Task: estimate the RPBE//r2SCAN+rVV10 result for H2O adsorbed on a full inhibitor layer of butylamine (bound by BuNH2 → C4H10N* + ½ H2; 2.5 per nm²) on bare Ru(0001) slab (1.57 nm² cell) (remark: r2SCAN+rVV10 missed its lab check on layers' densities and losses).
Answer: ΔE_ads for the molecularly adsorbed state (negative = stable) -0.04 eV

Q: What does optB88-vdW//r2SCAN+rVV10 give for tricarbonyl(cycloheptatriene)molybdenum adsorbed on a full inhibitor layer of acetic acid (bound by AcOH + OH* → C2H3O2* + H2O; 3.4 per nm²) on amorphous SiO2 with 4.1 OH per nm² (1.45 nm² cell) (remark: not checked against measurements; one patch of a glass that a learned potential made; the slab has a lower form)?
A: The ΔE_ads for the molecularly adsorbed state (negative = stable) is -0.95 eV.

Task: estimate the rev-vdW-DF2//r2SCAN+rVV10 result for dichlorobis(cyclopentadienyl)hafnium adsorbed on a full inhibitor layer of butanethiol (bound by BuSH → C4H9* + S* + ½ H2; 2.7 per nm²), less one molecule per cell, on bare W(110) slab (1.48 nm² cell) (remark: not checked against measurements; the inhibitors move aside, over an unknown barrier).
Answer: ΔE_ads for the molecularly adsorbed state (negative = stable) -0.85 eV

Task: estimate the ωB97M-V//r2SCAN+rVV10 result for SiH2I2 adsorbed on amorphous Si₃N₄ with 4.3×10¹⁴ cm⁻² NH₂ and 4.3×10¹⁴ cm⁻² NH (1.16 nm² cell) (remark: not checked against measurements; one patch of a glass that a learned potential made; the adsorbed molecule has a nearly broken bond; the slab has a lower form).
Answer: ΔE_ads for the molecularly adsorbed state (negative = stable) -1.14 eV

Task: estimate the HSE06-D3(BJ)//r2SCAN+rVV10 result for phenylphosphonic acid adsorbed on amorphous Al₂O₃ with 7.2×10¹⁴ OH/cm² (1.11 nm² cell) (remark: not checked against measurements; includes a surface proton's move; one patch of a glass that a learned potential made; the slab has a lower form).
Answer: ΔE_ads for the molecularly adsorbed state (negative = stable) -2.55 eV